DFT results

Zr4Sc2N3 (space group P42/mnm), neutral vacancy on the N sublattice (V(N)), N-rich growth conditions by r2SCAN -> formation energy E_f 4.4 eV
Sc2MnNiO6 (space group P21/c), neutral vacancy on the Mn sublattice (V(Mn)), Mn-rich growth conditions by r²SCAN+U -> formation energy E_f 8.6 eV
IrCd3O6 (space group R-3), neutral vacancy on the O sublattice (V(O)), O-rich growth conditions by r2SCAN -> formation energy E_f 2.0 eV
PdLaSb2 (space group P4/nmm), neutral vacancy on the Sb sublattice (V(Sb)), Sb-rich growth conditions by r2SCAN -> formation energy E_f 1.2 eV
Bi2AgRbO4 (space group C2/m), neutral vacancy on the Bi sublattice (V(Bi)), Bi-rich growth conditions by r2SCAN -> formation energy E_f 5.1 eV
sulvanite Cu3NbS4 (space group P-43m), neutral Cu vacancy, Cu-rich by r2SCAN -> formation energy E_f 1.1 eV
InB3O6 (space group C2), neutral vacancy on the O sublattice (V(O)), O-rich growth conditions by r2SCAN -> formation energy E_f 5.3 eV
Cu2GeTe2S (space group Imm2), neutral vacancy on the S sublattice (V(S)), S-rich growth conditions by r2SCAN -> formation energy E_f 1.8 eV